DFT results

Q: What does r2SCAN+rVV10 give for one Bi atom on free-standing monolayer 1H-MoSe2 with a vacancy of one Mo and three of its Se neighbours (cut from the upper face) (where it lands from above)?
A: The Bader charge of Bi is 0.36 e, the site-projected moment of Bi (Hirshfeld scheme) is 0.05 Bohr magnetons, the net magnetic moment (spin) is 1 Bohr magnetons and the minimum Bi–Mo distance is 2.82 Å.

Task: estimate the r2SCAN on r2SCAN+rVV10 geometries result for intact adsorbed AsH3 on pristine CoSi₂(111) terminated by a complete Si–Co–Si triple layer (areal coverage of 0.91 per square nanometer).
Answer: work function of the adsorbate-covered surface 4.65 eV

Task: estimate the RPBE//rev-vdW-DF2 result for the reaction CH2OH* → HCHO* + H* on Ni-terminated δ-Ni2Si(100) (axes b < a < c).
Answer: barrier height from the adsorbed reactant to the transition state 0.77 eV

Q: What does r2SCAN on HSE06 geometries give for a C vacancy in 3C-silicon carbide (F4̄3m) (3C polytype, charge +1, spin 1/2, about Cs symmetry, nucleus: Si with 3 C at 1.86 to 1.90 Å, with the most spin) (remark: the isotropic part lacks core polarization)?
A: The isotropic hyperfine constant a(²⁹Si) is -148 MHz and the ²⁹Si anisotropic HFCC A_aniso (A∥ = A_iso + 2A_aniso) is -18.6 MHz.